Simulation summary

- BN [F-43m], Be on B's site next to interstitial H, charge -1, spin 1/2, about C3v symmetry, nucleus: B with 4 N at 1.54 to 1.59 Å and 1 H at 1.62 Å, 1.62 Å from the atom with the most spin, mean of 3 alike: r2SCAN on HSE06 geometries (remark: this charge is never the stable one; in a test radical the isotropic part was over 25% off the all-electron value) a_iso(¹¹B) -1.42 MHz, ¹¹B anisotropic hyperfine constant b (A∥ = a + 2b) 2.33 MHz